First-principles data

[PBEsol] trigonal Ba3Ga3NbSi2O14 (barium niobium gallium silicate) (space group No. 150): largest squared coupling factor of the thickness-shear mode = 4.8 %, largest thin-film transverse piezoelectric coefficient e31,f = 0.70 C/m², maximum piezoelectric energy-harvesting FOM (e31,f)²/(ε_0ε_r) = 4.2 GPa
[r2SCAN, for the best-conducting or the mean polarisation] tetragonal BaMg2Si2 (space group No. 139): lowest plasmon energy for the electric field along the most conductive direction or averaged over directions = 12.21 eV
[optB88-vdW] Ge5Te4I2 (space group Cm): V/N = 31 Å3/atom
[r2SCAN, from the optical spectrum] tetragonal SrPtN (space group No. 131): free-carrier plasma frequency ωp = 4.71 eV